First-principles data

AgSnSb in F$\bar{4}$3m by hybrid DFT (HSE06) => calculated band gap 0.00 eV
Ra$_2$MgF$_6$ in I4/mmm, lattice parameters set to Ba$_2$MgF$_6$ values by hybrid DFT (HSE06) => calculated band gap 8.82 eV
LuSeF in P-6m2 by DD-PBE0 => calculated band gap 2.67 eV
GaAsSiTe in P3m1, on the lattice of GaAsSiSe by PBEsol0 => calculated band gap 1.00 eV
Li3TaSe2Te2 in Cmm2, +1.5% uniaxial strain along [010], other dimensions held by hybrid DFT (HSE06) => calculated band gap 2.81 eV
ordered InSb$_{0.75}$P$_{0.25}$ in Cm, ε = +2% along [001], all other strain components zero by HISS => calculated band gap 0.26 eV
ordered In$_{0.5}$Ga$_{0.5}$As in P4/nmm by hybrid DFT (HSE06) => calculated band gap 0.00 eV; vs experiment: In0.5Ga0.5As (alloy, F-43m): band gap 0.81 eV
ordered Zn$_{0.5}$Cd$_{0.5}$Ga$_2$O$_4$ in C2/m, shear strain of +3.6% between the [001] and [010] directions by BEEF-vdW => calculated band gap 1.11 eV
Ba2Cd2In in Immm by DFT (LDA) => calculated band gap 0.00 eV
In$_5$GaAs$_2$Sb$_4$ in P3m1 by HISS+SOC (remark: doubtful: so small a gap may close between the k-points) => calculated band gap 0.09 eV
ordered Cd$_{0.25}$Zn$_{0.75}$Se$_{0.25}$Te$_{0.75}$ in Amm2, (010) plane strained biaxially by +1%, remaining dimensions unchanged by DFT (PBEsol) => calculated band gap 0.74 eV
Nb2CuC in R-3m, on the lattice of Nb2AuC by hybrid DFT (HSE06) => calculated band gap 0.00 eV